Simulation summary

We ran r2SCAN on tetragonal Lu5ScAl2N (I4mm) and found that its crystal density is 8.410 g/cm3, its average distance from each atom to its closest neighbor is 2.475 Å, its a-axis length is 6.535 Å, its lattice parameter c is 9.133 Å, its ⟨dNN⟩ for Sc is 2.158 Å and its ⟨dNN⟩ for Lu is 2.294 Å.
When orthorhombic Hf8In3GaC4 (Imm2) is calculated with r2SCAN, the crystal density is 11.40 g/cm3, the average distance from each atom to its closest neighbor is 2.465 Å, the a-axis length is 3.302 Å, the b-axis length is 29.18 Å, the lattice parameter c is 5.713 Å and the average distance between Ga and its 12 nearest neighbours is 3.166 Å.
We ran PBEsol on rhombohedral KNbO3 (R3m) and found that its crystal density is 4.659 g/cm3, its average distance from each atom to its closest neighbor is 2.073 Å, its a-axis length is 5.657 Å, its lattice parameter c is 6.946 Å and its average distance between K and its 6 nearest neighbours is 2.792 Å. When KNbO3 (rhombic, Amm2) is measured, the density is 4.64 g/cm³.
We ran HSE06 on monoclinic Ga8N2AsP3Sb2 (C2) and found that its crystal density is 5.307 g/cm3, its average distance from each atom to its closest neighbor is 2.172 Å, its a-axis length is 7.693 Å, its b-axis length is 10.54 Å, its lattice parameter c is 7.697 Å and its angle β between the conventional lattice vectors a and c is 90.00 degrees.
When orthorhombic Ni3PdAu2Zn2 (Fmmm) is calculated with r2SCAN, the crystal density is 12.43 g/cm3, the average distance from each atom to its closest neighbor is 2.626 Å, the a-axis length is 7.382 Å, the b-axis length is 7.472 Å, the lattice parameter c is 7.820 Å and the average distance between Ni and its 12 nearest neighbours is 2.673 Å.
When orthorhombic Lu2ZrTiO7 (Imma) is calculated with r2SCAN, the crystal density is 7.473 g/cm3, the average distance from each atom to its closest neighbor is 2.046 Å, the a-axis length is 7.224 Å, the b-axis length is 7.232 Å, the lattice parameter c is 10.22 Å and the average distance between Ti and its 6 nearest neighbours is 1.955 Å.
We ran r2SCAN on hexagonal TaNb3Zn12 (P-6m2) and found that its crystal density is 8.358 g/cm3, its average distance from each atom to its closest neighbor is 2.710 Å, its a-axis length is 5.660 Å, its lattice parameter c is 8.908 Å, its average distance between Ta and its 12 nearest neighbours is 2.841 Å and its average distance between Nb and its 12 nearest neighbours is 2.843 Å.
We ran HSE06 on rhombohedral Cd3PbTa4O14 (R-3m) and found that its crystal density is 8.605 g/cm3, its average distance from each atom to its closest neighbor is 2.049 Å, its a-axis length is 7.392 Å, its lattice parameter c is 18.26 Å, its average distance between Pb and its 2 nearest neighbours is 2.507 Å and its average distance between Cd and its 2 nearest neighbours is 2.200 Å.
When monoclinic Co2Pt4Ni3 (C2/m) is calculated with PBEsol, the crystal density is 15.69 g/cm3, the average distance from each atom to its closest neighbor is 2.554 Å, the a-axis length is 8.177 Å, the b-axis length is 3.721 Å, the lattice parameter c is 7.819 Å and the angle β between the conventional lattice vectors a and c is 107.1 degrees.
When cubic CoAsS (P2_13) is calculated with HSE06, the crystal density is 6.498 g/cm3, the average distance from each atom to its closest neighbor is 2.269 Å, the a-axis length is 5.535 Å and the average distance between Co and its 6 nearest neighbours is 2.308 Å. As measured, it has a density of 6330 kg/m³ (cobaltite) and a = 5.57 Å (cobaltite).
We ran PBEsol on Rb2InBiI6 (R3) and found that its crystal density is 4.488 g/cm3, its average distance from each atom to its closest neighbor is 3.214 Å, its a-axis length is 8.645 Å, its lattice parameter c is 21.55 Å and its average distance between Rb and its 6 nearest neighbours is 3.742 Å.
We ran r2SCAN on AlGa3N2PSb (Imm2) and found that its crystal density is 5.107 g/cm3, its average distance from each atom to its closest neighbor is 2.122 Å, its a-axis length is 7.098 Å, its b-axis length is 7.311 Å, its lattice parameter c is 10.45 Å and its average distance between Ga and its 2 nearest neighbours is 2.077 Å.
When monoclinic Yb3LuO4Cl4 (Pm) is calculated with rev-vdW-DF2, the crystal density is 6.845 g/cm3, the average distance from each atom to its closest neighbor is 2.385 Å, the a-axis length is 6.406 Å, the b-axis length is 3.698 Å, the lattice parameter c is 9.459 Å and the angle β between the conventional lattice vectors a and c is 103.0 degrees.
When monoclinic Ti2TaSiGe5 (C2) is calculated with r2SCAN, the crystal density is 7.934 g/cm3, the average distance from each atom to its closest neighbor is 2.637 Å, the a-axis length is 4.897 Å, the b-axis length is 8.460 Å, the lattice parameter c is 6.749 Å and the angle β between the conventional lattice vectors a and c is 90.04 degrees.
We ran r2SCAN on monoclinic LaY5C3Se3 (Cm) and found that its crystal density is 5.642 g/cm3, its average distance from each atom to its closest neighbor is 2.628 Å, its a-axis length is 6.614 Å, its b-axis length is 11.45 Å, its lattice parameter c is 7.011 Å and its angle β between the conventional lattice vectors a and c is 108.3 degrees.
We ran PBEsol on rhombohedral MnNi3TeSe3 (R3m) and found that its crystal density is 6.477 g/cm3, its average distance from each atom to its closest neighbor is 2.300 Å, its a-axis length is 7.597 Å, its lattice parameter c is 9.163 Å, its average distance between Se and its 4 nearest neighbours is 2.282 Å and its average distance between Te and its 4 nearest neighbours is 2.456 Å.
We ran r2SCAN on triclinic Si6CSn4Ge (P1) and found that its crystal density is 4.481 g/cm3, its average distance from each atom to its closest neighbor is 2.281 Å, its a-axis length is 5.633 Å, its b-axis length is 6.893 Å, its lattice parameter c is 8.019 Å and its average distance between Ge and its 4 nearest neighbours is 2.449 Å.
We ran rev-vdW-DF2 on monoclinic RhSe2O8 (C2/m) and found that its crystal density is 4.133 g/cm3, its average distance from each atom to its closest neighbor is 1.720 Å, its a-axis length is 9.596 Å, its b-axis length is 6.867 Å, its lattice parameter c is 4.847 Å and its angle β between the conventional lattice vectors a and c is 102.0 degrees.
We ran r2SCAN on cubic Pb2SiGeO6 (Fm-3m) and found that its crystal density is 9.419 g/cm3, its average distance from each atom to its closest neighbor is 2.014 Å, its a-axis length is 7.553 Å, its average distance between Si and its 6 nearest neighbours is 1.836 Å and its average distance between Ge and its 6 nearest neighbours is 1.940 Å.
We ran PBEsol on monoclinic Sr4CuAg3Zn2 (Cm) and found that its crystal density is 5.656 g/cm3, its average distance from each atom to its closest neighbor is 2.837 Å, its a-axis length is 7.488 Å, its b-axis length is 9.555 Å, its lattice parameter c is 7.464 Å and its angle β between the conventional lattice vectors a and c is 107.2 degrees.
When Mg2Zn5Hg3S6Se4 (C2) is calculated with HSE06, the crystal density is 5.263 g/cm3, the average distance from each atom to its closest neighbor is 2.433 Å, the a-axis length is 5.722 Å, the b-axis length is 28.56 Å, the lattice parameter c is 5.736 Å and the angle β between the conventional lattice vectors a and c is 90.02 degrees.
When orthorhombic TaWS4 (Pmma) is calculated with r2SCAN+D3(BJ), the crystal density is 7.295 g/cm3, the average distance from each atom to its closest neighbor is 2.420 Å, the a-axis length is 12.24 Å, the b-axis length is 3.250 Å, the lattice parameter c is 5.643 Å and the average distance between W and its 6 nearest neighbours is 2.417 Å.
When monoclinic Ag4Hg2SiGeSe4Te4 (C2) is calculated with HSE06, the crystal density is 6.240 g/cm3, the average distance from each atom to its closest neighbor is 2.534 Å, the a-axis length is 8.893 Å, the b-axis length is 11.88 Å, the lattice parameter c is 8.864 Å and the angle β between the conventional lattice vectors a and c is 91.20 degrees.
When SnGePb5Si (P222) is calculated with r2SCAN, the crystal density is 7.345 g/cm3, the average distance from each atom to its closest neighbor is 2.795 Å, the a-axis length is 6.529 Å, the b-axis length is 6.549 Å, the lattice parameter c is 6.638 Å and the average distance between Si and its 4 nearest neighbours is 2.742 Å.
When hexagonal Ca3Sb2P (P6_3) is calculated with r2SCAN, the crystal density is 3.653 g/cm3, the average distance from each atom to its closest neighbor is 2.917 Å, the a-axis length is 8.200 Å, the lattice parameter c is 6.163 Å, the ⟨dNN⟩ for P is 2.615 Å and the ⟨dNN⟩ for Sb is 2.848 Å.
We ran PBEsol on Y3Au3Ag3InGa2 (Imm2) and found that its crystal density is 10.21 g/cm3, its average distance from each atom to its closest neighbor is 2.886 Å, its a-axis length is 4.811 Å, its b-axis length is 14.36 Å, its lattice parameter c is 6.755 Å and its average distance between In and its 8 nearest neighbours is 3.005 Å.
When orthorhombic NbV3Mo2Si4 (Amm2) is calculated with r2SCAN, the crystal density is 6.554 g/cm3, the average distance from each atom to its closest neighbor is 2.446 Å, the a-axis length is 3.324 Å, the b-axis length is 9.087 Å, the lattice parameter c is 9.227 Å and the average distance between Nb and its 6 nearest neighbours is 2.597 Å.
When tetragonal Nb4Si4Bi3Sb (I4mm) is calculated with r2SCAN, the crystal density is 8.866 g/cm3, the average distance from each atom to its closest neighbor is 2.731 Å, the a-axis length is 5.244 Å, the lattice parameter c is 16.79 Å, the average distance between Sb and its 9 nearest neighbours is 3.138 Å and the average distance between Bi and its 9 nearest neighbours is 3.135 Å.
We ran r2SCAN on NaTeAsO5 (P-1) and found that its crystal density is 4.406 g/cm3, its average distance from each atom to its closest neighbor is 1.826 Å, its a-axis length is 5.847 Å, its b-axis length is 6.690 Å, its lattice parameter c is 7.103 Å and its average distance between As and its 4 nearest neighbours is 1.704 Å.
When monoclinic ScSbS2 (C2/c) is calculated with PBEsol, the crystal density is 4.173 g/cm3, the average distance from each atom to its closest neighbor is 2.554 Å, the a-axis length is 16.48 Å, the b-axis length is 3.566 Å, the lattice parameter c is 6.307 Å and the angle β between the conventional lattice vectors a and c is 97.48 degrees.
We ran r2SCAN on orthorhombic Fe4RuCoAl6 (Cmmm) and found that its crystal density is 6.233 g/cm3, its average distance from each atom to its closest neighbor is 2.444 Å, its a-axis length is 4.062 Å, its b-axis length is 12.09 Å, its lattice parameter c is 5.918 Å and its average distance between Fe and its 8 nearest neighbours is 2.513 Å.
We ran r2SCAN on orthorhombic Zr3TiSe4 (Fdd2) and found that its crystal density is 6.825 g/cm3, its average distance from each atom to its closest neighbor is 2.698 Å, its a-axis length is 12.15 Å, its b-axis length is 14.55 Å, its lattice parameter c is 7.020 Å and its average distance between Ti and its 8 nearest neighbours is 2.875 Å.